First-principles data

Q: What does r2SCAN+SOC give for Sc4CoNi2Cu in R-3m?
A: The magnetocrystalline anisotropy constant is -0.0066 MJ/m³ and the magnetic anisotropy ΔE is -0.0053 meV per magnetic atom.

Task: estimate the r2SCAN+SOC result for Ti4VFe3 in P4/mmm.
Answer: magnetocrystalline anisotropy constant 0.030 MJ/m³ and magnetic anisotropy ΔE 0.020 meV per magnetic atom

Q: What does r2SCAN+rVV10 and r2SCAN give for CdSe in R3m?
A: The hole effective mass including the polaron correction is 1.2 mₑ.

Task: estimate the r2SCAN+rVV10 result for Fd-3m YNi2(111) on P63/mmc MoS2(0001).
Answer: interface dipole -1.31 eV

Task: estimate the DFT-r2SCAN result for Na3B3O5(OH)2 in Pnma (at a temperature of 300 K).
Answer: median mean free path of heat carriers 12 nm and κ-weighted median phonon relaxation time 3.5 ps

Q: What does r2SCAN+rVV10 give for Cs2US2Cl2 in I4/mmm?
A: The mean atoms-in-molecules (AIM) basin volume for Cs is 38.6 Å^3, the mean atoms-in-molecules (AIM) basin volume for U is 19.5 Å^3, the mean atoms-in-molecules (AIM) basin volume for S is 31.4 Å^3 and the mean atoms-in-molecules (AIM) basin volume for Cl is 36.7 Å^3.

Task: estimate the r2SCAN+SOC result for Cs2TlMoCl6 in Fm-3m.
Answer: orbital magnetic moment of chlorine with spins along [1 1 −1] 0.002 μ_B and orbital magnetic moment of chlorine with spins along [1 −1 0] 0.002 μ_B

Task: estimate the r2SCAN+rVV10 result for Ag2BiInS4 in Pmn2_1.
Answer: per-axis rms displacement of Ag atoms from equilibrium at 0 K 0.058 Å, per-axis rms displacement of Bi atoms from equilibrium at 0 K 0.042 Å, per-axis rms displacement of In atoms from equilibrium at 0 K 0.045 Å and per-axis rms displacement of S atoms from equilibrium at 0 K 0.058 Å